DFT results

Task: estimate the r²SCAN result for interstitial C in Ni5Ga3Al2 (R-3m).
Answer: binding energy of one added C atom -2.82 eV, volume that one added C atom takes up 11.0 Å³ and change of the cell's net moment with one C atom added 0.00 μB

Task: estimate the r²SCAN result for C at an interstitial site (C(i)) in CaPd6Sn (Fm-3m).
Answer: binding energy of one added C atom -0.83 eV, volume that one added C atom takes up 8.0 Å³ and change of the cell's net moment with one C atom added 0.00 μB

Task: estimate the r²SCAN result for interstitial C in Ni6Ge2Si (P-62m).
Answer: binding energy of one added C atom -3.08 eV, volume that one added C atom takes up 9.5 Å³ and change of the cell's net moment with one C atom added 0.00 μB

Q: What does r²SCAN give for C at an interstitial site (C(i)) in Ni2Ge (Pnma)?
A: The binding energy of one added C atom is -2.81 eV, the volume that one added C atom takes up is 8.9 Å³ and the change of the cell's net moment with one C atom added is 0.00 μB.

Task: estimate the r²SCAN result for interstitial C in MnP-type NiSi (Pnma).
Answer: binding energy of one added C atom -2.75 eV, volume that one added C atom takes up 9.7 Å³ and change of the cell's net moment with one C atom added 0.00 μB

Task: estimate the r²SCAN result for C at an interstitial site (C(i)) in Ca2Pd8As (P4/mmm).
Answer: binding energy of one added C atom 0.03 eV, volume that one added C atom takes up 5.3 Å³ and change of the cell's net moment with one C atom added 0.00 μB